First-principles data

[DFT (PBEsol)] InGaAl2BSb5 (#8): volume = 27.5 Å3/atom
[r2SCAN meta-GGA] Fe3Ir2Ni5 (#156) (remark: doubtful: it includes the strain energy of another functional's geometry): E_form = 0.08 eV per atom